Computed values

| crystal | system | theory | result |
|---|---|---|---|
| HfO2 in the tetragonal P42/nmc phase | on a (001) polar-phase template at -3% epitaxial strain, each phase in its own minimum-energy orientation | r²SCAN+rVV10 | mean Born charge of hafnium 5.28 e; mean Born charge of oxygen -2.64 e |
| polar orthorhombic (Pca21) HfO2 with uncompensated vacancies on 1.56% of the O sites | (111) film at 0% biaxial strain, Hf32O63 cell | r²SCAN+rVV10 | mean Born charge of hafnium 5.17 e; mean Born charge of oxygen -2.63 e |
| polar o-phase of Hf0.5Zr0.5O2 (Pca2₁) | (111) film, -2% epitaxial strain, one Hf16Zr16O64 SQS supercell | r²SCAN+rVV10 | mean Born charge of hafnium 5.25 e; mean Born charge of zirconium 5.34 e; mean Born charge of oxygen -2.65 e |